DFT results

According to hybrid DFT (HSE06), oxygen vacancy near the a-ZrO2/a-Al2O3 interface (1.9 Å into the amorphous Al2O3 from interface 1, at a site bonded to 3 Al) (remark: one site in one model; one charge is only metastable; the glass itself may hold the carrier; includes a wider rearrangement of the stack; not converged with the cell's size; a lower structure may be missing; this method missed its lab check; includes rebonding) has a vertical level above valence band of amorphous ZrO2 (charge +1 to +2) of 0.89 eV, a relaxation energy after the vertical transition (charge +1 to +2) of 5.12 eV and a mass-weighted displacement ΔQ between the charge states (+2/+1) of 22.4 amu^½ Å.